Simulation summary

antimony interstitial in amorphous WN, relaxed from the largest voids, mean over sites
functional: r²SCAN
remark: not checked against measurements; a learned potential made the glass; the glass settled further at some sites
solution energy with bulk antimony as the reference state: 1.89 eV

polar orthorhombic (Pca21) ZrO2 with Sc on 6.25% of the cation sites and compensating vacancies on 1.56% of the O sites, clamped to the polar phase's (111) plane at -2% biaxial strain, in its own lowest orientation, one quasi-random Zr30Sc2O63 cell
functional: HSE06 on r²SCAN+rVV10 geometries
remark: not checked against measurements
energy referenced to the polar Pca21 film: -1.1 meV per formula unit

amorphous SiO2 with 4.1 OH per nm², reaction O-H* + MoO2Cl2 → O-MoO2Cl* + HCl at a full inhibitor layer of ethanol (bound by EtOH + OH* → C2H5O* + H2O; 3.4 per nm²), less one molecule per cell,, 1.45 nm² cell
functional: r²SCAN+rVV10
remark: not checked against measurements; one patch of a glass that a learned potential made; the slab has a lower form
saddle-point energy relative to the isolated reactants: -0.04 eV
activation barrier from the adsorbed state: 0.68 eV
adsorbed-product state energy with respect to the isolated reactants: -0.50 eV
net reaction energy with reactants and products at infinite separation: -0.08 eV

amorphous HfO₂ surface carrying 6.7 × 10¹⁴ OH/cm², band of the O-H stretch of hydrogen-bonded OH bonded to two Hf (the lower in wavenumber of 2 such; one mode per cell), 1.2 nm² cell
functional: r²SCAN+rVV10
remark: such values missed their lab check in r2SCAN+rVV10; one small patch, and a learned potential made the glass
harmonic vibrational wavenumber ν̃: 2575 1/cm
harmonic wavenumber after deuteration (H → D): 1882 1/cm

amorphous In-Ga-Zn-O (In:Ga:Zn = 2:2:1), O atom (bonded to 1 In, 1 Ga and 2 Zn at 1.96 to 2.11 Å), defect-free, quenched sample 7
functional: LAK on r²SCAN geometries
remark: such values missed their lab check; a learned potential made the glass
¹⁷O quadrupole coupling constant (C_Q): -1.54 MHz

otherwise H-covered Si(110), band of the Ge-Si stretch of SiH3 bonded to Ge (mixed with the motion of the slab's own bonds; one mode per cell) at the reacting site before the step SiH3* → SiH* + H2(g) (at two bonded surface atoms (Ge-SiH3 and Ge-H)), 1.3 nm² cell
functional: r²SCAN+rVV10
remark: not checked against measurements; this method's intensities are noisy on Si and Ge, and weak ones by twofold or more
absolute IR intensity A per cell (E-field perpendicular to the surface): 0.0 km/mol

La/Ta-codoped ZrO₂ in the antipolar Pbca phase, 3.12 cation% La and 3.12 cation% Ta, stress-free, one quasi-random Zr30LaTaO64 cell
functional: HSE06 on r²SCAN+rVV10 geometries
remark: not checked against measurements
total energy relative to the ferroelectric orthorhombic phase (Pca21): -7.3 meV per formula unit

atomic iodine adsorbed on nickel (111)
functional: r²SCAN+rVV10//rev-vdW-DF2
remark: the same calculation in rev-vdW-DF2 missed its lab check
binding energy to the surface (negative if bound): -3.41 eV
formation energy referenced to gas-phase HI and H₂: -2.32 eV

a-Si₃N₄ surface bearing 4.3 NH₂ groups and 4.3 NH groups per nm², reaction [C5HF6O2]* + MoO2Cl2 → Cl* + [C5HF6O2]MoO2Cl at a full inhibitor layer of hexafluoroacetylacetone (enol) (bound by Hhfac + NH2* → C5HO2F6* + NH3; 1.7 per nm²), less one molecule per cell,, 1.16 nm² cell, gas at 10 Pa
functional: transition-state theory on HSE06-D3(BJ)//r²SCAN+rVV10
remark: not checked against measurements; its edge-sharing tetrahedra may be unusually reactive; one patch of a glass that a learned potential made; the slab has a lower form; with estimated vibrations
log10(k/s⁻¹) from the adsorbed state at 400 °C: -7.3

non-crystalline InGaZnO₄ with 6.9 surface OH groups per square nanometer, butanethiol adsorbed, 1.16 nm² cell
functional: r²SCAN+rVV10
remark: one patch of a glass that a learned potential made; the slab has a lower form
supercell dipole moment change due to adsorption, positive when the positive end points to the vacuum: 0.19 e Å
zero-point energy (ZPE) contribution to the adsorption energy: 0.05 eV
ΔS_ads (harmonic, 250 °C, 1 bar): -189 J/(mol K)

reaction Co(tmeda)* → Co* + tmeda* on Si-terminated CoSi2(111), tmeda: tetramethylethylenediamine
functional: RPBE//rev-vdW-DF2
energy barrier for the surface reaction from the adsorbed initial state: 0.51 eV

(2×2)-O/Ru(0001) (0.25 ML, hcp hollow), surface Ru atom (bonded to H and 9 Ru; 1.2 Å below the adsorbate-free surface's top heavy atom) beside intact adsorbed HexSH, coverage 0.99 per nm²
functional: r²SCAN ΔSCF on r²SCAN+rVV10 geometries
remark: its lab check passed, but had no case like this
EB(Ru 3d5/2) (EF = 0, calibrated to one experimental line): 279.55 eV
Ru 3d5/2 CLS relative to the substrate component: -0.44 eV
initial-state contribution to the Ru 3d5/2 core-level shift relative to the substrate peak: -0.41 eV
relaxation contribution to the Ru 3d5/2 chemical shift with respect to the substrate peak: -0.03 eV

YAl₂Ge₂ in P3̄m1, no. 164, r2SCAN structure
functional: PBEsol
specific Sharvin conductance, (0001) plane: 0.158 ×10¹⁵ S/m²
specific Sharvin conductance, (101̄0) plane: 0.506 ×10¹⁵ S/m²
specific Sharvin conductance, (112̄0) plane: 0.514 ×10¹⁵ S/m²
specific Sharvin conductance, (101̄1) plane: 0.454 ×10¹⁵ S/m²

monoclinic P21/c Hf₀.₅Zr₀.₅O₂ with 6.25% cation-site Y doping and 1.56% of O sites vacant for charge compensation, clamped to the polar phase's (001) plane at +2% biaxial strain, in its own lowest orientation, one quasi-random Hf15Zr15Y2O63 cell
functional: r²SCAN+rVV10
Born effective charge Z* of Y (average): 3.91 e
Born effective charge Z* of Hf (average): 5.14 e
Born effective charge Z* of Zr (average): 5.22 e
Born effective charge Z* of O (average): -2.59 e

Al(110) + 8.9 Br/nm² (adsorbed on the bare surface), reaction 1/2 Br2(g) → Br(surface), 0.90 nm² cell
functional: r²SCAN+rVV10
remark: this method missed its lab check; a rebuilt layer, which a real surface needn't reach
mean reaction energy between zero coverage and this coverage: -2.07 eV
average ΔE of reaction over the coverage range from 6.7 per nm² to the present coverage: -1.83 eV

IrCp(CO)2 adsorbed on Al/Ir-terminated IrAl(110)
functional: r²SCAN+rVV10//rev-vdW-DF2
remark: the same calculation in rev-vdW-DF2 missed its lab check
binding energy to the surface (negative if bound): -3.29 eV
formation energy referenced to solid Ir and gas-phase CH₄, H₂O and H₂: 8.33 eV